Calculated properties

LiTl3Co2Cl8 [No. 164]; r²SCAN+U+rVV10; magnitude of C_Q(Co) 9.09 MHz; highest-frequency Co NQR line 1.95 MHz
calcium zirconate [No. 167]; r2SCAN meta-GGA; magnitude of C_Q(Zr) 13.4 MHz; highest-frequency Zr NQR line 4.03 MHz; V_zz(O) 1.77 ×10²¹ V/m²; EFG asymmetry parameter η at the O site 0.27; magnitude of C_Q(O) 1.10 MHz; highest-frequency O NQR line 0.324 MHz